DFT results

At the r2SCAN meta-GGA level, hexagonal Pd₃La₇ (10-12) (space group #186) shows a surface energy σ of 0.9 J/m².
At the r2SCAN meta-GGA level, tetragonal ordered ZnSe₀.₇₅S₀.₂₅ (110) (space group #121) shows a surface energy σ of 0.5 J/m².
At the r2SCAN+rVV10 level, triclinic VIn₇Se₂₀ (1-10) (space group #1) shows a surface energy σ of 0.1 J/m².
At the r2SCAN meta-GGA level, a (111) slab of cubic sodium thallide (NaTl) (space group #227) shows a surface energy σ of 0.3 J/m².
At the r2SCAN meta-GGA level, hexagonal Zn₆Au₄Ac (30-31) (space group #187) shows a surface energy σ of 1.0 J/m².
According to r2SCAN meta-GGA, the (131) surface of Sr2La2O5 (space group Cmcm) has a surface energy σ of 0.8 J/m².
At the r2SCAN meta-GGA level, cubic ordered Cd₀.₂₅Zn₀.₇₅Se (211) (space group #215) shows a surface energy σ of 0.6 J/m².
According to r2SCAN meta-GGA, trigonal GaZn₃O₃N (10-10) (space group #156) (remark: may be polar) has a surface energy σ of 1.4 J/m².
At the r2SCAN+rVV10 level, the (111) surface of Al5Sb3Te3 (space group Cm) (remark: may be polar) shows a surface energy σ of 0.7 J/m².
At the r2SCAN meta-GGA level, orthorhombic BiHg₂Cs (210) (space group #62) shows a surface energy σ of 0.1 J/m².
At the r2SCAN meta-GGA level, orthorhombic GaLa₃O₆ (201) (space group #36) shows a surface energy σ of 1.1 J/m².
At the r2SCAN meta-GGA level, monoclinic Pd₅Te₂ (20-1) (space group #12) shows a surface energy σ of 0.6 J/m².